First-principles data

Q: What does HSE06-D3(BJ)//r²SCAN+rVV10 give for the etch step (*O)3Si(SH) + H2O(g) → (*O)2Si(OH)(SH) + *OH (H2O breaking the Si-O back bond) on α-cristobalite SiO2(101) with 4.9 single silanols per nm² (1.63 nm² cell) (remark: r2SCAN+rVV10 missed its lab check on barriers)?
A: The activation energy from the adsorbed state is 2.02 eV.